Computed values

Na2Fe2OSe2 (I4/mmm) by DFT-HSE06 -> calculated Eg 2.5 eV